Calculated properties

r²SCAN run on orthorhombic Ca2LaPt2PdGe3 [No. 38], on the lattice of Ca2LaPt2PdSn3 finished: bulk modulus B = 6 GPa
GGA-PBEsol run on tetragonal PdHgIn4 [No. 123] finished: bulk modulus B = 60 GPa
GGA-PBEsol run on orthorhombic sodium disulfide [No. 64] finished: bulk modulus B = 20 GPa
SevenNet-0 (machine-learned potential) run on MgGeO3 [R3], R3 order with 88% unlike pairs finished: bulk modulus B = 169 GPa [measured: MgGeO3 (ilmenite, R-3): bulk modulus 195 GPa (powder, isothermal, diamond anvil cell XRD)]
MACE-MPA-0 (machine-learned potential) run on HfPd8 [I4/mmm] finished: bulk modulus B = 157 GPa
PET-OMat-S (machine-learned potential) run on monoclinic AuAg2Te2 [No. 12] finished: bulk modulus B = 32 GPa
MACE-MPA-0 (machine-learned potential) run on orthorhombic calcium zirconate finished: bulk modulus B = 147 GPa [measured: bulk modulus 154 GPa (GdFeO3-type perovskite, isothermal, from high-pressure compression)]
r²SCAN run on monoclinic Hf5Ir [No. 12], on the lattice of Ta5Ir finished: bulk modulus B = 223 GPa
PET-OMat-S (machine-learned potential) run on cubic TiPtGe [No. 215] finished: bulk modulus B = 129 GPa
MACE-MPA-0 (machine-learned potential) run on cubic Nb4Mn4Ni4Zn3Ga [No. 215] finished: bulk modulus B = 152 GPa
r²SCAN run on ScWO4 [Cmmm] finished: bulk modulus B = 221 GPa
r²SCAN run on Ir2PtAl3 [P4/mmm], on the lattice of Co2PtAl3 finished: bulk modulus B = 384 GPa
GGA-PBEsol run on tetragonal RuIn2 [No. 123] finished: bulk modulus B = 118 GPa
MACE-MPA-0 (machine-learned potential) run on tetragonal NbMnPd6 [No. 123] finished: bulk modulus B = 179 GPa
SevenNet-0 (machine-learned potential) run on hexagonal Y3CoScS7 [No. 173] finished: bulk modulus B = 58 GPa
vdW-DF3-opt1 run on K2InH5 [P4/mmm] finished: bulk modulus B = 19 GPa